DFT results

With r²SCAN+rVV10, we obtain for H2 adsorbed on a full inhibitor layer of trimethoxy(propyl)silane (bound by Si(nPr)(OMe)3 → SiC5H13O2* + CH2O* + ½ H2; 2.0 per nm²) on Mo(110) (clean surface) (in-plane cell area 1.54 nm²) a minimum distance between hydrogen atoms of the molecule and surface hydrogen atoms of 2.66 Å and a net Bader charge on the adsorbed molecule of 0.00 e. With r²SCAN+rVV10, we obtain for H2 adsorbed on Si(100)-(2×1), with one H on each dimer atom, carrying the product of Ru(dmbd)(CO)3 → Ru(dmbd)(CO)2* + CO (1.18 nm² cell) a minimum distance between hydrogen atoms of the molecule and surface hydrogen atoms of 2.59 Å. With r²SCAN+rVV10, we obtain for H2 adsorbed on methylated amorphous SiO2 (a model of SiOCH), with 2.8 Si-CH3 and 1.4 OH per nm², carrying the product of O-H* + Mo(C6H6)2 → O-Mo(C6H6)(C6H6·H)* (in-plane cell area 1.45 nm²) (remark: one patch of a glass that a learned potential made; the slab may have a lower form) a minimum distance between hydrogen atoms of the molecule and surface hydrogen atoms of 2.39 Å and a net Bader charge on the adsorbed molecule of 0.00 e.